HSE06+D3(BJ) predicts that TaW2S2Se2Te2 (P3m1, no. 156) (remark: doubtful: it includes the strain energy of another functional's geometry) has a heat of formation of -0.56 eV/atom.
r2SCAN predicts that ZnSeO4 (I41/a, no. 88) has a heat of formation of -0.99 eV/atom. When ZnSeO4 (phase not stated) is measured, the formation enthalpy is -664.73 kJ/mol, or -1.1482 eV/atom (298.15 K, solution calorimetry).
PBEsol gives BeCu2F4 (I-42m) a heat of formation of -1.74 eV/atom.
PBEsol gives Cu3Mg3Sb4 (P-43m, no. 215) a heat of formation of -0.02 eV/atom.
MS2 predicts that ordered Ba0.75Ca0.25Te (P4/mmm, no. 123) (remark: doubtful: it includes the strain energy of another functional's geometry) has a heat of formation of -1.81 eV/atom.
optB86b-vdW gives Pb4SiGe3 (Pmm2) (remark: doubtful: it includes the strain energy of another functional's geometry) a heat of formation of 0.27 eV/atom.
MS-PBEl predicts that Zr3CdC2 (P63/mmc, no. 194) (remark: doubtful: it includes the strain energy of another functional's geometry) has a heat of formation of -0.75 eV/atom.
PBEsol predicts that CoNi (C2/m) has a heat of formation of 0.01 eV/atom.
r2SCAN gives ZnPt6Nb (Amm2, no. 38) a heat of formation of -0.61 eV/atom.
vdW-DF-cx predicts that ZrAg3NaSe2S2 (Cmm2, no. 35) has a heat of formation of -0.74 eV/atom.
HSE06 predicts that V2CsS2O (P4/mmm, no. 123) has a heat of formation of -1.86 eV/atom.
optPBE-vdW gives Ru2TaP2 (P-3m1, no. 164) a heat of formation of -0.49 eV/atom.
PBEsol gives Ga2InNAsP (Pm, no. 6) (ordered Pm structure with 67% unlike-atom pairs) a heat of formation of -0.21 eV/atom.
r2SCAN predicts that CuScCsF6 (P312, no. 149) has a heat of formation of -3.15 eV/atom.
r²SCAN+rVV10 predicts that Sn7Ge5 (Cm) (remark: doubtful: it includes the strain energy of another functional's geometry) has a heat of formation of 0.19 eV/atom.
vdW-DF-cx predicts that AlCd3Ni4 (I4/mmm, no. 139) has a heat of formation of -0.11 eV/atom.
PBEsol predicts that Mo3HfC2N2 (R-3m, no. 166) has a heat of formation of -0.37 eV/atom.
LDA gives Au2Cr (I4/mmm, no. 139) a heat of formation of 0.20 eV/atom.
r2SCAN predicts that Be2Si2BiAs3 (C2, no. 5) has a heat of formation of -0.11 eV/atom.
r2SCAN predicts that Ga2In2Sb3As (Pm, no. 6) has a heat of formation of -0.26 eV/atom.
PBEsol predicts that Mg10SeSTe8 (C222, no. 21) has a heat of formation of -0.90 eV/atom.
vdW-DF2 predicts that Ag2Cu3Pt2 (R3m, no. 160) (remark: doubtful: it includes the strain energy of another functional's geometry) has a heat of formation of 0.10 eV/atom.
LDA predicts that ZnAgCr4Se8 (F-43m, no. 216) has a heat of formation of -0.37 eV/atom.
r2SCAN predicts that Mg4LaAl3 (P4/mmm) has a heat of formation of -0.15 eV/atom.